Computed values

HSE06 gives the (001) surface of Sc2NO [C2/c] (11.1 Å film) (remark: doubtful: it includes the strain energy of another functional's geometry) a γ_surf of 1.35 J m-2. HSEsol gives the (001) surface of Nb8Ir [Fmmm] (13.7 Å film) (remark: doubtful: it includes the strain energy of another functional's geometry) a γ_surf of 2.83 J m-2. r2SCAN predicts that the (1 1 0) facet of TiRu3RhAl3 [P4mm, No. 99] (6.4 Å slab) has a γ_surf of 2.45 J m-2. r2SCAN gives the (1 0 0) facet of ZrRuAl [Cmcm, No. 63] (8.2 Å slab) a γ_surf of 2.06 J m-2. PBEsol predicts that the (0001) facet of Ru3Ir [P63/mmc, No. 194] (8.6 Å slab) has a γ_surf of 3.00 J m-2. HSE06 gives the (0 1 0) facet of CsAu2P [Cmcm, No. 63] (14.4 Å slab) a γ_surf of 0.15 J m-2. optB88-vdW gives the (1 0 1) facet of Ca5Pd4Ag [P4/mmm, No. 123] (13.7 Å slab) (remark: doubtful: it includes the strain energy of another functional's geometry) a γ_surf of 1.29 J m-2. PBEsol predicts that the (11-20) surface of Mn4AlC2As [P-6m2] (5.8 Å film) has a γ_surf of 2.13 J m-2. HSE06 predicts that the (1 0 0) facet of TbAu2Si2 [I4/mmm, No. 139] (6.4 Å slab) (remark: doubtful: it includes the strain energy of another functional's geometry) has a γ_surf of 0.53 J m-2. PBEsol predicts that the (110) surface of LaNiGe2 [Pnma] (9.0 Å film) has a γ_surf of 1.22 J m-2. PBEsol predicts that the (11-20) facet of YZr2N3 [P-3m1, No. 164] (9.8 Å slab) has a γ_surf of 2.73 J m-2. HSE03 predicts that the (1 0 0) facet of Ca4Pd2N [I4/mmm, No. 139] (4.7 Å slab) (remark: doubtful: it includes the strain energy of another functional's geometry) has a γ_surf of 0.59 J m-2.